Ru4FeAl3 [P4/mmm] by PBEsol+DMFT → largest lasting magnetic moment of any d shell in the paramagnetic regime 2.303 μ_B, largest instantaneous d-electron local moment 2.621 μ_B, quasiparticle mass renormalization 1.636
Sn2CrTe2F2 [P-4m2] by PBEsol+DMFT (remark: not the ground state) → largest lasting magnetic moment of any d shell in the paramagnetic regime 4.398 μ_B, largest instantaneous d-electron local moment 4.481 μ_B
Y2Cr2C3 [#12] by PBEsol+DMFT → largest lasting magnetic moment of any d shell in the paramagnetic regime 0.237 μ_B, largest instantaneous d-electron local moment 1.873 μ_B, quasiparticle mass renormalization 1.184
CrSn2 [#180], biaxially strained by +0.75% in the (0001) plane by PBEsol+DMFT → largest lasting magnetic moment of any d shell in the paramagnetic regime 3.394 μ_B, largest instantaneous d-electron local moment 3.675 μ_B
Fe5In2Si [Fmmm] by PBEsol+DMFT (remark: not the ground state) → largest lasting magnetic moment of any d shell in the paramagnetic regime 2.143 μ_B, largest instantaneous d-electron local moment 2.479 μ_B
NbMo2O6 [#136], biaxially strained by -3% in the (100) plane by PBEsol+DMFT → largest lasting magnetic moment of any d shell in the paramagnetic regime 0.286 μ_B, largest instantaneous d-electron local moment 1.665 μ_B, quasiparticle mass renormalization 1.388
MgMnSe2 [#115], biaxially strained by +1% in the (001) plane by PBEsol+DMFT → largest lasting magnetic moment of any d shell in the paramagnetic regime 4.807 μ_B, largest instantaneous d-electron local moment 4.827 μ_B
VWIn [#156], constrained to the VWAl lattice by PBEsol+DMFT → largest lasting magnetic moment of any d shell in the paramagnetic regime 0.042 μ_B, largest instantaneous d-electron local moment 1.787 μ_B, quasiparticle mass renormalization 1.159
TaNiGa [#63], biaxially strained by -3% in the (010) plane by PBEsol+DMFT → largest lasting magnetic moment of any d shell in the paramagnetic regime 0.052 μ_B, largest instantaneous d-electron local moment 1.012 μ_B, quasiparticle mass renormalization 1.150
Ni3Pt4Cu [P4/mmm], +3% uniaxial strain along [001], other dimensions held by PBEsol+DMFT → largest lasting magnetic moment of any d shell in the paramagnetic regime 0.367 μ_B, largest instantaneous d-electron local moment 1.064 μ_B, quasiparticle mass renormalization 1.583
YTa4Mn5 [#123], constrained to the YHf4Mn5 lattice by PBEsol+DMFT → largest lasting magnetic moment of any d shell in the paramagnetic regime 0.918 μ_B, largest instantaneous d-electron local moment 2.111 μ_B, quasiparticle mass renormalization 1.642
RbCoCrF6 [P312] by PBEsol+DMFT → largest lasting magnetic moment of any d shell in the paramagnetic regime 2.930 μ_B, largest instantaneous d-electron local moment 3.011 μ_B
CaPdAgPb2 [I-4m2] by PBEsol+DMFT → largest lasting magnetic moment of any d shell in the paramagnetic regime 0.015 μ_B, largest instantaneous d-electron local moment 0.619 μ_B, quasiparticle mass renormalization 1.005
Cr2Fe5Pd3 [#10] by PBEsol+DMFT → largest lasting magnetic moment of any d shell in the paramagnetic regime 2.886 μ_B, largest instantaneous d-electron local moment 3.392 μ_B
PdNi2Cd [#123] by PBEsol+DMFT → largest lasting magnetic moment of any d shell in the paramagnetic regime 0.478 μ_B, largest instantaneous d-electron local moment 0.996 μ_B, quasiparticle mass renormalization 3.132
Mo2Al3 [I4/mmm], at 6 GPa by PBEsol+DMFT → largest lasting magnetic moment of any d shell in the paramagnetic regime 0.100 μ_B, largest instantaneous d-electron local moment 1.734 μ_B, quasiparticle mass renormalization 1.105